First-principles data

With MACE-MPA-0 (machine-learned potential), we obtain for Pt3Au2 [R-3m, rhombohedral] (strained +3% in shear between [11-20] and [0001]) (remark: without LO-TO splitting) a highest optical phonon frequency at Γ of 152 1/cm.

Calculations on Mn2Ge [P63/mmc, hexagonal] (strained +3% in shear between [0001] and [11-20]) with GGA-PBEsol (remark: without LO-TO splitting) yield a highest optical phonon frequency at Γ of 306 1/cm.

Calculations on Li4Cl3Br [Pm-3m] (-1.2% biaxial strain in the (001) plane) with WC (remark: without LO-TO splitting) yield a highest optical phonon frequency at Γ of 342 1/cm.

With GGA-PBEsol, we obtain for CsSnFBr2 [P21/m] (at 3 GPa) (remark: without LO-TO splitting) a highest optical phonon frequency at Γ of 426 1/cm.

With PET-OMAD-S (machine-learned potential), we obtain for Sc2HfN [Immm, orthorhombic] (remark: without LO-TO splitting) a highest optical phonon frequency at Γ of 532 1/cm.

With GGA-PBEsol, we obtain for AlBN2 [P3m1] (at 10 GPa) (remark: without LO-TO splitting) a highest optical phonon frequency at Γ of 1052 1/cm.

With GGA-PBEsol, we obtain for Zn2STe [P3m1, trigonal] ((11-20) plane strained biaxially by -1.2%) (remark: without LO-TO splitting) a highest optical phonon frequency at Γ of 332 1/cm.

Calculations on SnGe [P3m1, trigonal] (pressurized to 1.5 GPa) with DFT-LDA (remark: without LO-TO splitting) yield a highest optical phonon frequency at Γ of 246 1/cm.